Calculated properties

Within optB86b-vdW on r2SCAN geometries, diffusion of interstitial Sn in TaN (tantalum(III) nitride) in P6̄2m, hexagonal (remark: not checked against measurements; may not be converged with the cell's size) is found to have a solution energy at the highest saddle (against bulk Sn) of 14.26 eV.
Diffusion of interstitial Ti in ZrB₂ (zirconium boride) in P6/mmm, hexagonal was studied in r2SCAN (remark: not checked against measurements; may not be converged with the cell's size; a lower path may be missing), where its solution energy at the highest saddle (against bulk Ti) equals 11.87 eV.
Diffusion of interstitial Sb in WSi₂ (tungsten silicide) in I4/mmm, tetragonal was studied in PBEsol on r2SCAN geometries (remark: not checked against measurements; may not be converged with the cell's size), where its solution energy at the highest saddle (against bulk Sb) equals 11.63 eV.
Diffusion of interstitial Si in W (wolfram) in Pm3̄n, cubic was studied in optB86b-vdW on r2SCAN geometries (remark: not checked against measurements), where its solution energy at the highest saddle (against bulk Si) equals 5.28 eV.